First-principles data

formula	system	functional	remark	result
bare W(110)	reaction Hf(NMe2)4 → Hf(NMe2)3* + NMe2* (Hf(NMe2)4 = tetrakis(dimethylamido)hafnium) at a full inhibitor layer of pinacolborane (bound by HBpin → BC6H12O2* + ½ H2; 2.7 per nm²), 1.48 nm² cell, gas at 10 Pa	transition-state theory on rev-vdW-DF2//r2SCAN+rVV10	not checked against measurements; from a constrained structure, not a true saddle; the final products' energy is unknown; the inhibitors move aside, over an unknown barrier; with estimated vibrations	log10 of the net rate per site in s⁻¹ at 150 °C, for this reaction in the absence of competing ones -58.6; log10 of the net rate per site in s⁻¹ at 250 °C, for this reaction in the absence of competing ones -48.7; log10 of the net rate per site in s⁻¹ at 350 °C, for this reaction in the absence of competing ones -42.0
hydroxylated monoclinic HfO₂(1̄11) surface with 2.3 terminal and 2.3 bridging OH groups per nm²	reaction O-H* + Hf(NEtMe)4 → O-Hf(NEtMe)3* + HNEtMe (Hf(NEtMe)4 = tetrakis(ethylmethylamido)hafnium), 1.31 nm² supercell	r2SCAN+rVV10	-	Bader partial charge on the reacting H atom in the transition-state structure 0.57 e; Bader partial charge on the reacting Hf atom in the transition-state structure 2.57 e; Bader partial charge on the reacting N atom in the transition-state structure -1.21 e
pristine TiN(100)	reaction C2H3O2* + H2 → AcOH + H* at a full inhibitor layer of acetic acid (bound by AcOH → C2H3O2* + ½ H2; 5.6 per nm²), 1.78 nm² surface unit cell, gas-phase pressure of 10 Pa	transition-state theory on rev-vdW-DF2//r2SCAN+rVV10	r2SCAN+rVV10 missed its lab check on layers' densities and losses	k_B T² d ln k_des/dT for the gaseous product at 250 °C 1.66 eV; log10 k in s⁻¹ for the product desorption step at 250 °C 1.9
(101) surface of α-cristobalite SiO₂ with 4.9 Si–H bonds per nm²	reaction Ru(PhEt)(Et-chd) → RuC16H22(H)* (in which its Ru-C bond parts, with what it took from the surface in brackets; Ru(PhEt)(Et-chd) = (1-ethyl-1,4-cyclohexadiene)(ethylbenzene)ruthenium), 1.63 nm² supercell	HSE06-D3(BJ)//r2SCAN+rVV10	r2SCAN+rVV10 missed its lab check on barriers; a lower path may exist	activation barrier from the adsorbed state 1.71 eV; transition-state energy relative to the separated reactants 0.89 eV
bare Ru(0001)	reaction [C2H5O]* + RuCp2 → C5H5* + [C2H5O]Ru(C5H5) (RuCp2 = bis(cyclopentadienyl)ruthenium) at a full inhibitor layer of ethanol (bound by EtOH → C2H5O* + ½ H2; 5.7 per nm²), less one molecule per cell,, 1.57 nm² cell, gas at 10 Pa	transition-state theory on rev-vdW-DF2//r2SCAN+rVV10	not checked against measurements; a lower path may exist; an inhibitor lifts off the surface, over an unknown barrier; from a constrained structure, not a true saddle; the separated products may be too high; with estimated vibrations	log10 of the net rate per site in s⁻¹ at 150 °C, for this reaction in the absence of competing ones -16.9; log10 of the net rate per site in s⁻¹ at 250 °C, for this reaction in the absence of competing ones -13.7; log10 of the net rate per site in s⁻¹ at 350 °C, for this reaction in the absence of competing ones -11.5
pristine Cu(100)	MoCl5 adsorbed on a full inhibitor layer of butanethiol (bound by BuSH → C4H9S* + ½ H2; 5.9 per nm²), less one molecule per cell,, 1.01 nm² supercell	rev-vdW-DF2//r2SCAN+rVV10	not checked against measurements; it binds more strongly between the inhibitors; the adsorbed precursor is ionized, so this holds only at about one per cell; the reference layer relaxed to a lower form	molecular adsorption energy, E(surface + molecule) − E(surface) − E(molecule) -1.52 eV